Within ωB97M-V//ωB97X-D3(BJ), gas-phase negative ion formation via e⁻ + TiCl(NH₂)₃ → Ti(NH₂)₃ + Cl⁻ (remark: not checked against measurements) is found to have a 0 K thermochemical threshold energy of 0.79 eV. the gas-phase reaction ZnCl(NSi₂H₆)⁻ → ZnCl + NSi₂H₆⁻ was studied in ωB97M-V//ωB97X-D3(BJ) (remark: not checked against measurements), where its dissociation energy at 0 K equals 1.92 eV. β-Ga₂O₃ (space group C2/m) doped with 1.6×10²¹ cm⁻³ Sb (4.17% substitution on the Ga sublattice) (ordered neutral dopants, site CN = 6 (O neighbors), undoped-host lattice (r2SCAN), site sym. m, w/o SOC) was studied in LAK on r²SCAN geometries (remark: not checked against measurements; another form is close in energy, and other methods may prefer it; one dopant per cell can't show mixed charge states), where its number of free charge carriers in the host bands per impurity atom equals 0.00. N on O's site in amorphous In-Zn oxide (In:Zn = 1:1) (at an O site originally bonded to Zn at 1.96 Å, In at 2.09 Å, In at 2.14 Å, Zn at 2.22 Å) was studied in r²SCAN (remark: a learned potential made the glass; not checked against measurements, and a related check on crystals missed; the RPA puts such levels lower in energy; one site in one model; includes a lasting rearrangement of the glass; in a larger cell the conduction band may take its electrons), where its (-1/+1) level's depth below the conduction band minimum equals 0.05 eV. Within CCSD(T)//ωB97X-D3(BJ), the gas-phase ion-pair formation e⁻ + InH(NMe3) → In(NMe3)⁺ + H⁻ + e⁻ (remark: not checked against measurements) is found to have a 0 K thermochemical threshold energy of 6.62 eV. Within HSE06 on r²SCAN geometries, an O atom (bonded to 3 In and 1 Zn; 3.21 Å from the defect) at interstitial H (charge +1; as a hydroxyl; nearest metals In at 2.5 Å, In at 2.7 Å, In at 2.7 Å, Zn at 2.7 Å and Ga at 2.7 Å) in a-InGaZnO₄ cooled at a rate of 3 × 10¹² K/s (remark: such values missed their lab check; a learned potential made the glass) is found to have a ¹⁷O quadrupolar coupling constant C_Q of -2.40 MHz. Within r²SCAN+rVV10, the ligand transfer Cl* + Zn(C2H5)2 → C2H5* + ZnCl(C2H5), which hands C2H5 to a top Ni atom (originally bonded to 5 Cl) on NiCl2(10-14) (1.44 nm² cell) (remark: not checked against measurements) is found to have an adsorption energy E_ads prior to reaction, with negative values for exothermic adsorption of -0.93 eV and an overall reaction energy for the lowest-energy surface structure found, separated reactants to separated products of 0.59 eV. orthorhombic dirhodium trioxide (Rh₂O₃) (space group Pbcn, #60) was studied in r²SCAN+rVV10//rev-vdW-DF2 (remark: not checked against measurements), where its harmonic-phonon reaction enthalpy for formation from solid Rh and O₂ gas (298 K, 1 bar) equals -0.934 eV atom⁻¹. Within r²SCAN, ScOs2 (space group P63/mmc) (remark: not checked against measurements) is found to have a fraction of the Fermi surface area on open sheets of 99 %. Within r²SCAN+rVV10, a (111)-oriented SrTiO₃/SrHfO₃ perovskite superlattice (layers alternately 3 and 1 cation planes thick, unstressed cell, SG P1̄) (remark: not checked against measurements) is found to have a calculated Eg of 2.69 eV. The reaction BH2* → BH* + H* (decomposition of an adsorbed fragment; the group's H moves to a surface Si atom that is three or more bonds from its site, and its B atom bonds to a surface Si atom that is two bonds from its site) at the two atoms of one dimer (Si-BH2 and Si-H) on Si(001)-(2×1) with no spectator adsorbates around the reaction site (surface cell area 2.36 nm²) was studied in transition-state theory on RPBE//r²SCAN+rVV10 (remark: r2SCAN+rVV10 missed its lab check on barriers; a bare dimer is flat rather than buckled in some state; a spin crossing wasn't calculated; a structure isn't fully relaxed; its electronic state is in doubt; the surface rearranged as it relaxed), where its log10 of the rate constant in s⁻¹ at 400 °C equals 0.4, its log10 of the rate constant in s⁻¹ at 600 °C equals 3.4, its log10 of the rate constant in s⁻¹ at 800 °C equals 5.3 and its log10 of the rate constant in s⁻¹ at 1000 °C equals 6.6. the splitting of surface-bound SiClN(CH₃)₂ into surface-bound N(CH₃)₂ and SiCl on the Si-terminated (210) face of TiSi (b shortest, a longest) was studied in harmonic transition-state theory on r²SCAN+rVV10//rev-vdW-DF2 (remark: the same calculation in rev-vdW-DF2 missed its lab check on barriers; the saddle has no imaginary mode on a rigid slab), where its log₁₀ of the forward rate constant kf (s⁻¹) at 200 °C equals 1.7, its log₁₀ of the forward rate constant kf (s⁻¹) at 300 °C equals 3.9, its log₁₀ of the forward rate constant kf (s⁻¹) at 400 °C equals 5.4 and its base-10 logarithm of the per-site reverse rate constant in s⁻¹ at 300 °C and unit coverages equals 9.6. V_Ge in zinc-blende Ge₀.₅Si₀.₅ (single-mode RTA at T = 300 K, ordered approximant, net defect charge +2 e, 1×10²⁶ defects/m³, e-ph scattering omitted) was studied in r²SCAN + T-matrix and Boltzmann transport (remark: this method missed its lab check on dopants that give free carriers; the real, disordered material conducts heat much less well; a lower structure may have been missed; this charge state may not be the stable one; rough, as an atom is too loosely held to be harmonic; sensitive to a small gap between the defect's levels), where its cut-off frequency below which phonon modes account for 50% of the lattice heat conduction equals 1.1 THz and its phonon mean free path Λ corresponding to a normalized cumulative thermal conductivity of 50% equals 450 nm. An O atom (bonded to 2 In and 1 Ga; 3.56 Å from the defect) at an O vacancy holding one H (charge +1; as H on metal; the missing O was bonded to 2 In, 1 Ga and 1 Zn; nearest metals Ga at 1.8 Å, In at 2.1 Å, Zn at 2.5 Å, In at 2.5 Å and In at 3.6 Å) in amorphous In-Ga-Zn-O (In:Ga:Zn = 2:3:1) was studied in LAK on r²SCAN geometries (remark: such values missed their lab check; a learned potential made the glass), where its ¹⁷O quadrupolar coupling constant C_Q equals 5.46 MHz. Within HSE06-D3(BJ)//r²SCAN+rVV10, the reaction O-H* + HfCp(NMe2)3 → O-Hf(C5H5)(NMe2)2* + HNMe2 (HfCp(NMe2)3 = (cyclopentadienyl)tris(dimethylamido)hafnium) at a full inhibitor layer of pivalic acid (bound by tBuCOOH + OH* → C5H9O2* + H2O; 2.8 per nm²) on a-SiO₂ slab with 4.1 surface OH per nm² (1.45 nm² surface unit cell) (remark: not checked against measurements; a spectator ligand has slipped on or left its metal; one patch of a glass that a learned potential made; the slab has a lower form) is found to have a transition-state energy relative to the separated reactants of 0.57 eV, a reaction barrier from the adsorbed state of 1.52 eV, an inhibitor-induced shift in transition-state energy (inhibited minus uninhibited surface, each at its best site) of 2.24 eV, an energy of the adsorbed products relative to the separated reactants of 0.35 eV and an overall energy change of reaction from isolated reactants to isolated products of 0.00 eV. An O atom (bonded to 4 In at 2.11 to 2.29 Å) in a-InZnO (In:Zn = 5:1) (defect-free quenched configuration #2) was studied in HSE06 on r²SCAN geometries (remark: such values missed their lab check; a learned potential made the glass), where its ¹⁷O quadrupolar coupling constant C_Q equals 3.23 MHz. Within r²SCAN on r²SCAN+rVV10 geometries, adsorbed atomic H on bare (110) face of RuAl (adsorbed at a surface density of 1.00 × 10¹⁴ per cm²) is found to have a work function after adsorption of 4.74 eV. Within ωB97M-V/SMD//B3LYP-D4, the aqueous cleavage of the Si-N bond of Si(NH2)3-N(SiH3)2 (a cluster model of silicon nitride) by acetic acid (3 further explicit waters, etchant at 1 mol/L, associative path) (remark: this method missed its lab check; probably overstates the barrier, as another protonated group would leave first; ωB97M-V's Si-N barriers are far below those from measured etch rates) is found to have a Δ‡G at 25 °C (greatest increase from the reactants or any preceding local minimum) of 104.2 kJ/mol, a per-bond log10 TST rate (rate in s⁻¹) for 1 M etchant at T = 25 °C of -5.5 and an Eyring log(k2/M⁻¹ s⁻¹) per bond at 25 °C and infinite dilution of 2.1. Within ωB97M-V//ωB97X-D3(BJ), gaseous InH(hmds) (name: (bis(trimethylsilyl)amido)hydridoindium) (remark: not checked against measurements) is found to have an adiabatic electron affinity (AEA) of 2.01 eV. the reaction Ti(N(CH3)2)2* → Ti(CH3NCH2)(N(CH3)2)* + H* on Si-terminated C49-TiSi2(021) (axes a < c < b) was studied in RPBE//rev-vdW-DF2 (remark: the barrier may be too low, as DFT didn't follow the whole path), where its forward barrier Ea,fwd, referenced to the adsorbed reactant equals 1.09 eV. Within r²SCAN, interstitial Ni in monoclinic HfO2 (space group P21/c) (remark: a lower state may be missing) is found to have a no. of unpaired e⁻ (charge +3) of 1, a no. of unpaired e⁻ (charge +2) of 0.0, a no. of unpaired e⁻ (charge +1) of 1, a no. of unpaired e⁻ (charge 0) of 0.0, a Ni local moment for q = +3 (PAW sphere) of 0.85 μB and a Ni local moment for q = +1 (PAW sphere) of 0.86 μB. the reaction Ir(cyclo[CCH2CH2CHCHCH2CH2CH])(MeCp)* → Ir(MeCp)* + cyclo[CCH2CH2CHCHCH2CH2CH]* on Ir(111) precovered with 5.0 O per nm² (1.61 nm² surface supercell) was studied in r²SCAN+rVV10//rev-vdW-DF2 (remark: this method puts whole depositions too far uphill), where its surface reaction energy ΔE, each adsorbate in its own cell equals -0.24 eV. Within HSE06 on r²SCAN geometries, an O atom (bonded to 2 In and 1 Ga at 1.84 to 2.13 Å) in amorphous In-Ga-Zn-O (In:Ga:Zn = 1:2:1) (defect-free quenched configuration #3) (remark: such values missed their lab check; a learned potential made the glass; the sign means little, as η is near 1) is found to have a ¹⁷O quadrupolar coupling constant C_Q of 5.04 MHz. D024 TiPt3 (space group P63/mmc) (r2SCAN structure) was studied in LAK, where its ρλ along the a axis at constant λ equals 88.4 ×10⁻¹⁶ Ω m², its (ρ₀λ)_c, constant mean free path equals 45.4 ×10⁻¹⁶ Ω m² and its ratio λ/⟨σ⟩ of mean free path to direction-averaged conductivity (constant λ) equals 67.2 ×10⁻¹⁶ Ω m².